Computed values

Q: What does r²SCAN give for B_C (site 2 of 2) in CGeSi2 (P3m1) (25% B)?
A: The lattice constant a is 3.463 Å, the c-axis lattice parameter is 11.89 Å, the ⟨d⟩ from the doped site to its 4 NNs is 2.045 Å and the relative change in volume per atom is 1.147 %.

Task: estimate the PBE+D3(BJ) result for BiSbTe3 (R3m).
Answer: lattice constant a 4.330 Å, c-axis lattice parameter 30.04 Å, density 7.287 g cm⁻³, mean nearest-neighbour distance 3.063 Å and average spacing between neighboring layers 10.02 Å

Q: What does rev-vdW-DF2 give for a thin film exposing the (110) face of lead monoselenide (about 13 Å thick)?
A: The lattice constant a is 4.393 Å, the b lattice parameter is 6.213 Å, the mean nearest-neighbour distance is 2.909 Å and the vertical distance between the top and bottom atoms is 10.77 Å.

Task: estimate the PBEsol result for InGa2As3 (Cmc21).
Answer: lattice constant a 4.088 Å, b lattice parameter 21.35 Å, c-axis lattice parameter 6.721 Å, density 5.424 g cm⁻³, mean nearest-neighbour distance 2.477 Å and minimum distance between any two atoms 2.441 Å